{"compound": "Be₈Mg₇NbP₃₂Si₁₆", "space_group": "No. 82", "method": "HSE06", "calculated band gap [eV]": 0.26}
{"compound": "zirconium nitride Zr₆N₅", "space_group": "No. 12", "system": "interstitial C atom", "method": "r2SCAN", "binding energy of one added C atom [eV]": 1.80, "volume that one added C atom takes up [Å³]": 1.4, "change of the cell's net moment with one C atom added [μB]": 0.00}
{"compound": "As₁₆Be₈GeSn₇", "space_group": "No. 82", "system": "(100) surface", "method": "r2SCAN", "surface energy [J/m2]": 0.84}
{"compound": "lanthanum copper germanide LaCuGe₂", "space_group": "No. 63", "system": "compare: elements", "method": "PBEsol", "volume in PBEsol [Å³ per atom]": 19.48, "formation energy in PBEsol [eV per atom]": -0.677}
{"compound": "chalcopyrite ZnSnP2", "space_group": "I-42d", "system": "(110) surface", "method": "r²SCAN+rVV10", "surface energy [J/m2]": 0.96}
{"compound": "CaFe2O4-type BaHo₂O₄", "method": "r²SCAN+rVV10", "bulk modulus [GPa]": 134}
{"compound": "As₃Ga₅Te₃", "space_group": "No. 8", "system": "(110) surface", "method": "r²SCAN+rVV10", "remark": "may be polar", "surface energy [J/m2]": 0.70}
{"compound": "intermetallic La₅Pb₃", "space_group": "No. 193", "system": "(0001) surface", "method": "r²SCAN+rVV10", "surface energy [J/m2]": 0.88}
{"compound": "iron cobalt boride FeCo₃B₄", "space_group": "No. 6", "method": "r2SCAN", "density [g/cm³]": 7.46, "energy above competing phases [meV/atom]": 26, "cohesive energy [eV/atom]": 5.68, "states at Fermi level [per eV per atom]": 0.28}
{"compound": "GdRhTe", "space_group": "F-43m", "method": "r2SCAN", "volume [Å³/atom]": 23.4}
{"compound": "Co2PdNb4S12", "space_group": "C2/m", "method": "r2SCAN", "density [g/cm³]": 4.33, "energy above competing phases [meV/atom]": -1, "cohesive energy [eV/atom]": 4.90, "states at Fermi level [per eV per atom]": 0.06}
{"compound": "intermetallic MnFeAl", "space_group": "No. 62", "method": "r2SCAN", "largest atomic moment [μB]": 3.33, "magnetisation [T]": 1.66, "size of the spin polarisation at Fermi level [%]": 35, "lead of parallel spins over the best other order [meV per magnetic atom]": 98}
{"compound": "intermetallic Sr₃Ag₂Ga₉", "space_group": "No. 71", "method": "r2SCAN", "volume [Å³/atom]": 20.8}
{"compound": "intermetallic Pd₄Ag₃", "space_group": "No. 12", "method": "r2SCAN", "net moment [μB/atom]": 0.00}
{"compound": "SSe₂Zr", "space_group": "No. 11", "method": "HSE06+D3", "net moment [μB/atom]": 0.00}
{"compound": "NbSi", "space_group": "Pnma", "system": "(210) surface", "method": "r²SCAN+rVV10", "work function [eV]": 4.51}
{"compound": "Tb2FeCo2", "space_group": "Immm", "method": "r2SCAN", "bulk modulus [GPa]": 94}
{"compound": "RbScS2", "space_group": "R-3m", "method": "HSE06", "calculated least direct gap [eV]": 3.68, "calculated band gap with spin-orbit coupling [eV]": 2.73}
{"compound": "Li2Mg4Zn3", "space_group": "P-3m1", "method": "r2SCAN", "net moment [μB/atom]": 0.00}
{"compound": "zinc nickel tungsten oxide Zn₁₅NiW₈O₃₂", "space_group": "No. 1", "system": "(11̄0) surface", "method": "r²SCAN+U", "surface energy [J/m2]": 0.32}
{"compound": "Bi₂GeSe₄", "space_group": "No. 160", "system": "(112̄0) surface", "method": "r²SCAN+D4", "surface energy [J/m2]": 0.48}
{"compound": "Bi₃FO₁₄Se₅", "space_group": "No. 4", "system": "substitutional As impurity at the Se site", "method": "the study of a defect (r²SCAN, against HSE06's band edges, with one trapped carrier's self-interaction removed)", "defect's formation energy in mid-gap, under the growth that favours it [eV]": 0.64}
{"compound": "LaPd2Ga", "space_group": "Pnma", "system": "(001) surface", "method": "PBEsol", "work function [eV]": 3.34}
{"compound": "elemental phosphorus (P)", "space_group": "No. 12", "system": "(010) surface", "method": "r²SCAN+rVV10", "surface energy [J/m2]": 0.14}
{"compound": "sodium copper selenide NaCuSe₂", "space_group": "No. 58", "system": "(010) surface", "method": "r2SCAN", "ionization energy [eV]": 5.75}
{"compound": "barium titanium tungsten oxide Ba₇TiW₈O₃₂", "space_group": "No. 82", "system": "(001) surface", "method": "r2SCAN", "surface energy [J/m2]": 0.40}
{"compound": "Cu2CdGeSe3S", "space_group": "Cm", "system": "(11-2) surface", "method": "r2SCAN", "surface energy [J/m2]": 0.45}
{"compound": "scandium indium sulfide Sc₂InS₄", "space_group": "No. 227", "method": "r2SCAN", "bulk modulus [GPa]": 58}
{"compound": "Mg2Sn2AsP3", "space_group": "C2", "system": "temperature: 300", "method": "Boltzmann equation in PET-MAD, on a structure that the potential relaxed and DFT didn't", "share of the lattice thermal conductivity that is tunnelling between modes at 300 K by the Boltzmann equation in a learned potential [%]": 0.53, "share of the heat-carrying phonons' scattering that is by four-phonon collisions at 300 K by the Boltzmann equation in a learned potential [%]": 7.8, "free path beyond which half of the heat is carried at 300 K by the Boltzmann equation in a learned potential [nm]": 203.7, "lattice thermal conductivity along a at 300 K by the Boltzmann equation in a learned potential [W/(m K)]": 14.66, "lattice thermal conductivity along b at 300 K by the Boltzmann equation in a learned potential [W/(m K)]": 12.63, "lattice thermal conductivity along c at 300 K by the Boltzmann equation in a learned potential [W/(m K)]": 13.24}
{"compound": "BaMg17Zn18Se18S18", "space_group": "P3m1", "method": "r²SCANh", "calculated band gap with spin-orbit coupling [eV]": 3.00, "density [g/cm³]": 3.71, "energy above competing phases [meV/atom]": 45}
{"compound": "anhydrous magnesium perchlorate (Mg(ClO₄)₂)", "space_group": "No. 14", "method": "r²SCAN+rVV10", "density [g/cm³]": 2.70, "energy above competing phases [meV/atom]": 65, "cohesive energy [eV/atom]": 3.07, "expt.": "density 2.6 g/cm³ (anhydrous)"}
{"compound": "intermetallic ScRh₂Cd", "space_group": "No. 225", "system": "(110) surface", "method": "r2SCAN", "work function [eV]": 4.22}